compound  space group  theory  net magnetization [μB/atom]
Ti3NbCo  C2/m  DFT (r2SCAN)  0.11
GaVO2  C2/m  r²SCAN+U  0.00
RhPd14In  Amm2  DFT (r2SCAN)  0.33
CaCuW2O8  P-1  DFT (r2SCAN)  0.00
Ba3EuNb2O9  P-3m1  DFT (r2SCAN)  0.47
K2SrMnCl6  P21/c  r²SCAN+U+rVV10  0.00
NbCo  Pnma  DFT (r2SCAN)  0.00
Sr2AgCuF8  P-1  DFT (r2SCAN)  0.00